Simulation summary

Se on the Cl site (1-fold site) in K₄Ru₂OCl₁₀ (I4/mmm, No. 139) (1/20 substitution) was studied in HSE, where its a-axis length equals 7.277 Å, its lattice parameter c equals 17.28 Å, its mean dopant–nearest-neighbour distance equals 2.339 Å and its change in cell volume per atom equals 0.769 %.

Within HSE, a (010) slab of LiCaGaN₂ (P2₁/c, No. 14) (13.8 Å thick) is found to have a computed lowest direct bandgap of 2.783 eV.